{"compound": "IrCoNiPdSi8", "space_group": "R3m", "method": "r2SCAN+rVV10", "volume per atom [A^3/atom]": 14.0}
{"compound": "ordered BaZr0.5Hf0.5O3", "space_group": "P4/mmm", "method": "DFT (PBEsol)", "volume per atom [A^3/atom]": 14.5}